Calculated properties

[r²SCAN, averaged at 300 K] RbK2LuV2O8 [P-3m1]: ⟨mh*⟩ = 5.34 mₑ
[r²SCAN+rVV10] lithium magnesium bromide Li2MgBr4 [I-42m, No. 121] (remark: without LO-TO splitting): highest phonon wavenumber at q = 0 (without LO–TO splitting) = 353 1/cm
[r²SCAN+rVV10] ordered Ta0.5Nb2.5Te2 [P4mm, No. 99]: maximum plasma frequency over all directions = 5.03 eV, plasma frequency anisotropy (ωp,max − ωp,min) = 3.60 eV
[r2SCAN meta-GGA] Sr3B2N4 [Pm-3m, No. 221]: ε(0) = 14.5
[HSE06 hybrid DFT] LiSb2O3I [P321, No. 150]: calculated Eg^dir = 3.72 eV
[r²SCAN+rVV10 with independent particles and HSE06's gap] K4TiSe4 [Pnma]: ε∞ (IPA) = 4.15, Abbe's number = 8.8, polarization-dependent absorption edge shift = 0.03 eV, theoretical maximum solar cell efficiency for a film 500 nm thick = 2.4 %, optical absorption coefficient α at 589 nm = 0.00 per μm
[HSE06 hybrid DFT] cubic strontium difluoride [Fm-3m, No. 225]: calculated bandgap = 9.02 eV
[r2SCAN meta-GGA] Sr-Ca-Pt compound Sr3CaPt [Pm-3m, No. 221]: mean interband contribution to Im ε between 800 and 2500 nm = 28.7, spectrally averaged (700–1350 nm) volume-normalised absorption of a small nanosphere in water = 6.3 μm² per μm³, spectrally averaged (400–700 nm) volume-normalised absorption of a small nanosphere in water = 51.8 μm² per μm³
[r²SCAN+rVV10] magnesium indium tin arsenide MgIn2SnAs4 [I-42m, No. 121]: formation energy per atom = -0.38 eV/atom
[r²SCAN+rVV10] lead zinc iodide Pb2ZnI6 [Pm, No. 6]: net magnetic moment μ = 0.00 μB/atom
[DD-r²SCANH with spin-orbit coupling] AcBO3 [P2_1/m, No. 11]: Eg^dir − Eg (DD-r2SCANH) = 0.30 eV
[HSE06 hybrid DFT] RbSr(CO3)F [P-6m2, No. 187]: calculated bandgap = 5.96 eV
[a learned potential, which relaxed it where DFT didn't] calcium lutetium arsenide Ca2Lu5As5 [I4/mmm, No. 139]: relaxed volume (MLIP only) = 26.28 Å³/atom, formation energy of the structure optimised solely with a machine-learnt potential = -1.359 eV/atom, energy above hull (E_hull) from relaxation with only a machine learning interatomic potential = 46 meV per atom
[r²SCAN with independent particles and r²SCAN's gap, where absorption reaches 1 per μm] anti-K2NiF4-type Ba4As2O: absorption onset (α = 1 μm⁻¹) = 1.04 eV
[r²SCAN+rVV10] strontium arsenide Sr2As [I4/mmm, No. 139]: volume per atom = 32.3 Å³/atom
[GGA-PBEsol] MAX phase Zr2BSe: line resistivity at 8 nm linewidth and 300 K (square cross-section) = 36.1 μΩ cm